First-principles data

Within DFT (PBE), SiC (P3m1) (biaxial ε_∥ = +3%, (10-10) plane) is found to have a computed band gap of 1.39 eV. Measurements on unstrained SiC (phase not stated) find a band gap of 2.9 eV. ordered WS1.5Te0.5 (P3m1) (uniaxial strain ∥ [1-100]: -3.6%, transverse dimensions constant) was studied in PBE+D3(BJ), where its hole mass (harmonic mean over directions) equals 0.890 m_e, its energy relative to the unstrained cell equals 19.14 meV/atom and its uniaxial stress, positive in tension equals -9.257 GPa. Ti3Ta3Ru4Cu2 (P-3m1) (biaxially strained by +2.4% in the (0001) plane, cell otherwise fixed) was studied in DFT (r2SCAN) (remark: doubtful: the average over energy may be far from the value at the Fermi level itself, and can even change the other way), where its density of states within about 0.4 eV of the Fermi level equals 0.552 states/eV per atom. Ti (P6/mmm) (uniaxial [11-20] strain of +0.5%) was studied in GFN1-xTB (tight binding), where its lowest optical phonon at the zone centre (negative if imaginary) equals -43.56 cm⁻¹. Within TPSS, SrSnS3 (Amm2) (at a pressure of 4.5 GPa) is found to have a density of states within about 0.2 eV of the Fermi level of 0.199 states/eV per atom. Cr2AgTe4 (Fd-3m) (biaxial ε_∥ = -1%, (001) plane) was studied in PET-OMat-S (machine-learned potential), where its energy relative to the unstrained cell equals 1.102 meV/atom and its mean in-plane stress, positive in tension equals -0.624 GPa. TaMo (P4/nmm) was studied in DFT (PBE), where its volume equals 16.9 Å³/atom. Within DFT (PBE), Ti2TaC2Si (P63mc) (biaxial ε_∥ = +2.25%, (0001) plane) is found to have a lattice constant a of 3.162 Å, a lattice constant c of 17.50 Å, a density of 7.203 g/cm³, a mean distance to the nearest neighbour of 2.249 Å, a shortest distance from Ti to its first shell of neighbours of 2.127 Å and a longest distance from Ti to its first shell of neighbours of 2.223 Å.